{"formula": "In2GaAlN4", "sg": "I-4", "case": "+1.5% shear strain between [100] and [001]", "xc": "GGA-PBEsol", "computed direct gap Eg,dir [eV]": 0.921}
{"formula": "Sc2PCl2I", "case": "sheet, +3% biaxial strain in its plane", "xc": "HSEsol", "computed direct gap Eg,dir [eV]": 2.189}
{"formula": "cubic germanium telluride", "xc": "LDA", "computed direct gap Eg,dir [eV]": 0.236}
{"formula": "ordered Ge₀.₁₂₅Si₀.₈₇₅", "sg": "P4̄3m", "xc": "GW (G₀W₀@PBE)", "computed direct gap Eg,dir [eV]": 0.866}
{"formula": "B6 N5 P1", "sg": "Cm", "xc": "r²SCAN", "computed direct gap Eg,dir [eV]": 2.362}
{"formula": "Ge1 Si4 Sn1", "sg": "P3m1", "xc": "LAK", "computed direct gap Eg,dir [eV]": 0.790}
{"formula": "ordered GeS₁.₇₅Se₀.₂₅", "sg": "P3m1", "case": "ε_biax = +2% in the (0001) plane", "xc": "HSE", "computed direct gap Eg,dir [eV]": 1.315}
{"formula": "BiAsO4", "sg": "I41/a", "case": "+2% biaxial strain in the (001) plane, other dimensions held", "xc": "AM05", "computed direct gap Eg,dir [eV]": 2.554}